Calculated properties

crystal & symmetry & case & theory & result \\
\hline
FeSn2SbO8 & P2 & - & HSE06 & Λ at κ$_{cum}$/κ$_{L}$ = 0.5 (HSE06 phonon BTE, 300 K) 95.4 nm; HSE06-BTE ratio of four-phonon to total scattering for heat-conducting modes at T = 300 K 2.4 % \\
(101) bismuth selenide surface & Fddd & - & r2SCAN+rVV10 & surface energy per unit area 0.4 J/m² \\
ErOCl & R-3m & - & r2SCAN+rVV10 & G 24 GPa; Young modulus 62 GPa \\
Mg$_{5}$Ag$_{2}$Sb$_{4}$ & I-4 & - & r²SCAN & formation energy -0.4 eV atom⁻¹ \\
Nd2Co3Al9 & Cmcm & - & r²SCAN & bulk modulus 114 GPa \\
(331) Ta$_{7}$MnFe$_{8}$Sb$_{7}$Te surface & F-43m & - & r²SCAN & surface energy per unit area 1.9 J/m² \\
CoNiBe$_{2}$ & P4/mmm & - & r2SCAN+rVV10 & volume per atom 8 Å^3/atom \\
Li$_{3}$Mg$_{2}$ZnAs$_{3}$ & Imm2 & elements: Li and Zn & r²SCAN & ΔE for the lowest-energy Li↔Zn site swap 0.46 eV \\